Task: estimate the r2SCAN meta-GGA result for the point defect Sn<sub>Ga</sub> (site 2 of 2) in Ga<sub>3</sub>AuTi<sub>4</sub> in P4/mmm (on 1 of 12 sublattice sites).
Answer: density of states N(E) averaged over approximately E<sub>F</sub> ± 0.4 eV 0.716 states/eV per atom

Q: What does DFT (PBEsol) give for MoVTa<sub>4</sub>C<sub>4</sub> in P-1?
A: The density of states N(E) averaged over approximately E<sub>F</sub> ± 0.4 eV is 0.562 states/eV per atom.

Q: What does HSE06 hybrid DFT give for the point defect Ga<sub>Ge</sub> (next to 5 Ge, 2 Ta and 3 W) in WTa<sub>2</sub>Ge<sub>6</sub> in C222 (on 1 of 24 sublattice sites)?
A: The density of states N(E) averaged over approximately E<sub>F</sub> ± 0.4 eV is 0.241 states/eV per atom.

Task: estimate the HSE06 hybrid DFT result for ZnIrLa in Imma.
Answer: density of states N(E) averaged over approximately E<sub>F</sub> ± 0.4 eV 0.515 states/eV per atom

Q: What does DFT-LDA give for the point defect In<sub>Ge</sub> (site 2 of 3) in Ge<sub>5</sub>Te<sub>6</sub> in C2/m (on 1 of 15 sublattice sites)?
A: The density of states N(E) averaged over approximately E<sub>F</sub> ± 0.4 eV is 0.439 states/eV per atom.

Task: estimate the rev-vdW-DF2 result for the point defect In<sub>Al</sub> in AlAu in P-6m2 (In doping level: 8.33%).
Answer: density of states N(E) averaged over approximately E<sub>F</sub> ± 0.4 eV 0.276 states/eV per atom

Q: What does HSE06 hybrid DFT give for a neutral C interstitial in MnFe6CoB4 in Cmm2 (36-atom cell)?
A: The density of states N(E) averaged over approximately E<sub>F</sub> ± 0.4 eV is 0.271 states/eV per atom, the spin polarization near the Fermi level is -22.68 %, the total spin moment per cell is 59.65 μB and the largest on-site spin moment is 3.250 μB.

Q: What does HSE06 hybrid DFT give for Au<sub>2</sub>Pd<sub>3</sub>Sr in P6/mmm?
A: The density of states N(E) averaged over approximately E<sub>F</sub> ± 0.4 eV is 0.331 states/eV per atom.

Q: What does rMS-RPBEl give for the point defect Ag<sub>Tl</sub> in TlHf<sub>2</sub>C MAX phase (on 1 of 8 sublattice sites)?
A: The density of states N(E) averaged over approximately E<sub>F</sub> ± 0.4 eV is 0.366 states/eV per atom.

Q: What does HSE06 hybrid DFT give for Al<sub>6</sub>NiCo<sub>5</sub> in P2/m?
A: The density of states N(E) averaged over approximately E<sub>F</sub> ± 0.4 eV is 0.287 states/eV per atom.

Task: estimate the DFT (PBEsol) result for Fe<sub>8</sub>V<sub>4</sub>Y in I4/mmm.
Answer: density of states N(E) averaged over approximately E<sub>F</sub> ± 0.4 eV 1.184 states/eV per atom, spin polarization near the Fermi level -4.67 % and largest on-site spin moment 1.317 μB

Q: What does DFT (PBEsol) give for the point defect Ti<sub>In</sub><sup>×</sup> in InIr<sub>2</sub>Ti<sub>2</sub> in P4/mbm (calculated in a cell of 30 atoms)?
A: The density of states N(E) averaged over approximately E<sub>F</sub> ± 0.4 eV is 0.667 states/eV per atom.

Task: estimate the DFT (PBEsol) result for the point defect Si<sub>Ni</sub><sup>×</sup> in NiCoV<sub>2</sub>Si<sub>2</sub> in R-3m (calculated in a cell of 24 atoms).
Answer: density of states N(E) averaged over approximately E<sub>F</sub> ± 0.4 eV 0.855 states/eV per atom, spin polarization near the Fermi level 6.76 %, total spin moment per cell 1.792 μB and largest on-site spin moment 0.230 μB

Q: What does OFR2 give for the point defect Ta<sub>Hf</sub> (15-fold site) in Sn<sub>2</sub>AlHf<sub>5</sub> in C2/c (on 1 of 20 sublattice sites)?
A: The density of states N(E) averaged over approximately E<sub>F</sub> ± 0.4 eV is 0.784 states/eV per atom.

Q: What does DFT (PBEsol) give for the point defect Fe<sub>Cu</sub> in Cu<sub>4</sub>ZrYSi<sub>4</sub> in P4/mmm (Fe doping level: 6.25%)?
A: The density of states N(E) averaged over approximately E<sub>F</sub> ± 0.4 eV is 0.276 states/eV per atom, the spin polarization near the Fermi level is -4.25 %, the total spin moment per cell is 1.017 μB and the largest on-site spin moment is 0.911 μB.

Task: estimate the DFT (PBEsol) result for the point defect V<sub>Al</sub><sup>×</sup> in AlZr<sub>5</sub>C<sub>2</sub> in P-6m2 (calculated in a cell of 32 atoms).
Answer: density of states N(E) averaged over approximately E<sub>F</sub> ± 0.4 eV 0.658 states/eV per atom

Task: estimate the DFT-LDA result for VMoSe<sub>2</sub>Te<sub>2</sub> in P-6m2.
Answer: density of states N(E) averaged over approximately E<sub>F</sub> ± 0.4 eV 0.527 states/eV per atom, spin polarization near the Fermi level -18.33 % and largest on-site spin moment 0.843 μB

Task: estimate the HSE12 result for Ti2SbS in R3m.
Answer: density of states N(E) averaged over approximately E<sub>F</sub> ± 0.4 eV 0.447 states/eV per atom

Q: What does BEEF-vdW give for V<sub>5</sub>Te<sub>4</sub> in I4/m (remark: doubtful)?
A: The density of states N(E) averaged over approximately E<sub>F</sub> ± 0.4 eV is 0.770 states/eV per atom, the spin polarization near the Fermi level is 34.14 % and the largest on-site spin moment is 2.168 μB.

Q: What does HSEsol give for NiCo<sub>3</sub>Ti<sub>2</sub> in R-3m (remark: doubtful: the cells may be in different spin or electronic states, so their differences needn't come from the stated change)?
A: The density of states N(E) averaged over approximately E<sub>F</sub> ± 0.4 eV is 0.882 states/eV per atom.

Task: estimate the HSE06 hybrid DFT result for the point defect Sb<sub>Te</sub> (4-fold site) in VCr<sub>4</sub>Te<sub>8</sub> in P-3m1 (on 1 of 16 sublattice sites).
Answer: density of states N(E) averaged over approximately E<sub>F</sub> ± 0.4 eV 0.264 states/eV per atom, spin polarization near the Fermi level 37.47 %, total spin moment per cell 27.58 μB and largest on-site spin moment 3.381 μB

Task: estimate the SG4 result for CaLaPd4Ge2 in P-6m2.
Answer: density of states N(E) averaged over approximately E<sub>F</sub> ± 0.4 eV 0.575 states/eV per atom

Task: estimate the vdW-DF-C09 result for the point defect Y<sub>Ba</sub> (site 3 of 4) in In<sub>3</sub>Ba<sub>7</sub>O<sub>2</sub> in P2/m (on 1 of 14 sublattice sites).
Answer: density of states N(E) averaged over approximately E<sub>F</sub> ± 0.4 eV 0.511 states/eV per atom

Q: What does r2SCAN meta-GGA give for In substituting for Sn in NiCuSn2 in P-3m1 (1 in 18)?
A: The density of states N(E) averaged over approximately E<sub>F</sub> ± 0.4 eV is 0.388 states/eV per atom.

Task: estimate the r2SCAN meta-GGA result for the point defect Ti<sub>Cr</sub><sup>×</sup> in RhCrTi<sub>2</sub> in P4/mmm (calculated in a cell of 32 atoms).
Answer: density of states N(E) averaged over approximately E<sub>F</sub> ± 0.4 eV 0.758 states/eV per atom

Q: What does PBEsol+SOC give for the point defect Re<sub>Pd</sub> in face-centered cubic palladium (Re doping level: 12.5%)?
A: The density of states N(E) averaged over approximately E<sub>F</sub> ± 0.4 eV is 1.343 states/eV per atom, the largest on-site spin moment is 0.263 μB and the largest magnitude of the atomic orbital moment μ<sub>L</sub> is 0.007 μB.

Q: What does r2SCAN meta-GGA give for Zn<sub>2</sub>Sr in P6<sub>3</sub>/mmc?
A: The density of states N(E) averaged over approximately E<sub>F</sub> ± 0.4 eV is 0.487 states/eV per atom.

Task: estimate the HSE06 hybrid DFT result for Ca substituting for Mg in MgTiZn6 in P4/mmm (1 in 4).
Answer: density of states N(E) averaged over approximately E<sub>F</sub> ± 0.4 eV 0.491 states/eV per atom

Task: estimate the DFT (PBEsol) result for the point defect W<sub>Hf</sub> in Pd<sub>4</sub>HfSc<sub>3</sub> in R-3m (on 1 of 4 sublattice sites).
Answer: density of states N(E) averaged over approximately E<sub>F</sub> ± 0.4 eV 0.793 states/eV per atom

Task: estimate the DFT (PBEsol) result for the point defect Bi<sub>Ge</sub> (site 2 of 3) in SrBaGe<sub>3</sub> in C2/c (on 1 of 18 sublattice sites).
Answer: density of states N(E) averaged over approximately E<sub>F</sub> ± 0.4 eV 0.464 states/eV per atom

Task: estimate the BEEF-vdW result for the point defect V<sub>U</sub><sup>×</sup> in USeTe in Pnma (calculated in a cell of 24 atoms).
Answer: density of states N(E) averaged over approximately E<sub>F</sub> ± 0.4 eV 1.456 states/eV per atom, spin polarization near the Fermi level 80.67 %, total spin moment per cell 11.14 μB and largest on-site spin moment 1.911 μB

Task: estimate the HSE06+D3(BJ) result for the point defect Ge<sub>As</sub> in AsP in P2<sub>1</sub>/m (on 1 of 16 sublattice sites).
Answer: density of states N(E) averaged over approximately E<sub>F</sub> ± 0.4 eV 0.070 states/eV per atom